First-principles data

PET-OMat-S (machine-learned potential) run on TiNbAlC (P-3m1) finished: ΔH_f = -0.64 eV/atom
rVV10 run on Ti₂Ir₂Co₂ZnGa (P4̄m2, #115) finished: ΔH_f = -0.57 eV/atom
MS0 run on HfOI₂ (R3m, #160) (remark: doubtful: it includes the strain energy of another functional's geometry) finished: ΔH_f = -1.78 eV/atom
vdW-DF2 run on Zr2Ru3NiSi2Ge (Amm2) (remark: doubtful: it includes the strain energy of another functional's geometry) finished: ΔH_f = -0.37 eV/atom
PET-OMat-S (machine-learned potential) run on Fe₈Zn (I4/mmm, #139) finished: ΔH_f = 0.03 eV/atom
mBEEF run on Ba₄PtTeI₂ (P2/m, #10) (remark: doubtful: it includes the strain energy of another functional's geometry) finished: ΔH_f = -1.59 eV/atom
LDA run on Au₂Ag₃ (R3̄m, #166) (remark: doubtful: it includes the strain energy of another functional's geometry) finished: ΔH_f = 0.00 eV/atom
r2SCAN run on Fe₆MnGe (P4/mmm, #123) (remark: doubtful: it includes the strain energy of another functional's geometry) finished: ΔH_f = 0.07 eV/atom
r2SCAN run on Fe₂PdNi₅ (Pmmm, #47) (remark: doubtful: it includes the strain energy of another functional's geometry) finished: ΔH_f = -0.10 eV/atom
mBEEF run on Ge₂₀H₄₆N₂O₂Zn₂ (P1̄, #2) (remark: doubtful: it includes the strain energy of another functional's geometry) finished: ΔH_f = -0.01 eV/atom
HSE06 run on MnAu₅Ag₂ (I4/mmm, #139) (remark: doubtful: it includes the strain energy of another functional's geometry) finished: ΔH_f = -0.15 eV/atom